First-principles data

According to r2SCAN, Ca2RhSi (Amm2) has a heat of formation of -0.63 eV atom⁻¹.

At the MACE-MPA-0 (machine-learned potential) level, LaYBi2 (R-3m, #166) shows a heat of formation of -0.99 eV atom⁻¹.

At the HSE06 level, Y4Si2N (I4/mmm, #139) (remark: doubtful: it includes the strain energy of another functional's geometry) shows a heat of formation of -1.02 eV atom⁻¹.

At the PBEsol level, ordered Hf0.5Ti1.5Ga (P-3m1, #164) shows a heat of formation of -0.43 eV atom⁻¹.

According to PBEsol, Mo4IrRh3 (I4/mmm, #139) has a heat of formation of -0.23 eV atom⁻¹.

According to MS-B86bl, Pd9Al2Cd (P-3m1, #164) has a heat of formation of -0.51 eV atom⁻¹.

According to r2SCAN+rVV10, ordered Mg1.5Hg0.5MnS3 (P3m1, #156) (remark: not the ground state) has a heat of formation of -1.26 eV atom⁻¹.

According to optB88-vdW, Lu2Pb2O7 (Fd-3m) (remark: doubtful: it includes the strain energy of another functional's geometry) has a heat of formation of -2.32 eV atom⁻¹.

At the r2SCAN level, V2Pt3Ir3 (P-6m2) shows a heat of formation of -0.46 eV atom⁻¹.

According to HSE06, In4SbP3 (Pm-3m) (remark: doubtful: it includes the strain energy of another functional's geometry) has a heat of formation of 0.08 eV atom⁻¹.

At the TM level, Hf2PtPd (P4/mmm, #123) (remark: doubtful: it includes the strain energy of another functional's geometry) shows a heat of formation of -0.75 eV atom⁻¹.

According to r2SCAN, YZn2Si (Amm2) has a heat of formation of -0.42 eV atom⁻¹.

At the PBEsol level, Cd4SeTe3 (P-4m2) shows a heat of formation of -0.42 eV atom⁻¹.

At the MS0 level, RuCuAl4 (R-3m, #166) shows a heat of formation of -0.29 eV atom⁻¹.

According to HSE06, In4Ga2Sb5As (P3m1, #156) (remark: doubtful: it includes the strain energy of another functional's geometry) has a heat of formation of -0.23 eV atom⁻¹.

According to MS-PBEl, HgBr3 (C2, #5) (remark: doubtful: it relaxed to a cell whose proportions differ from the given one's by over 8%) has a heat of formation of -0.36 eV atom⁻¹.